DFT results

Calculations on the (N_O–v_O) defect complex in cubic yttrium oxide (Ia-3) (charge +2, spin 1/2, about C1 symmetry, nucleus: Y with 4 O at 2.16 to 2.24 Å and 1 N at 2.21 Å, 2.21 Å from the atom with the most spin) with DD-PBE0 on HSE06 geometries (remark: the isotropic part lacks core polarization) yield a ⁸⁹Y Fermi contact coupling a_iso of -27.6 MHz and a ⁸⁹Y dipolar hyperfine coupling constant T (A∥ = A_iso + 2T) of -7.60 MHz.